Calculated properties

r²SCAN predicts that a Ga atom (bonded to 5 O; 2.90 Å from the defect) at an O vacancy holding two H (charge +2; as one H on metal and a hydroxyl; the missing O was bonded to 2 In and 2 Zn; nearest metals In at 2.0 Å, In at 2.2 Å, Zn at 2.2 Å, Zn at 2.3 Å and Ga at 3.4 Å) in InGaZnO4 in a low-density amorphous state at 5.24 g/cm³ (remark: not checked against measurements; a learned potential made the glass; without the cell's charged background, about 0.2 eV higher per unit of positive charge; with the core hole its sign may differ) has a Ga 1s BE shift (initial state only) vs. mean Ga BE of the defect-free film of 0.05 eV and a defect-induced initial-state shift in the Ga 1s binding energy of the same atom of 0.17 eV.